Computed values

r²SCAN predicts that the neptunium iridium boride NpIr3B2 in P6/mmm has a formation enthalpy of -0.7 eV atom⁻¹. r²SCAN+rVV10 predicts that the Sr-Rh-Ag compound Sr8RhAg2 in C2/m has a worst-axis resistivity scaling figure of merit ρ_0 × λ of 61.1 ×10⁻¹⁶ Ω m² and a current spin polarisation P of -31 %. r²SCAN gives the In-Sn-Bi compound InSn4Bi in C2/m an unscreened free-carrier plasma energy ħω_p of 8.65 eV, a lowest bare plasma energy over all polarisations of 7.43 eV, an energy of the lowest-lying plasmon of 13.40 eV, a localised surface plasmon Q factor (−ε_1/ε_2) for 633 nm light of 0.96, a solar absorptance α_s (opaque) of 17 % and a luminous transmittance of a 10 nm thick film of 12 %. r²SCAN+U predicts that the strontium iron iridium oxide Sr6FeIr2O12 in C2/m has a V/N of 14 Å³ per atom.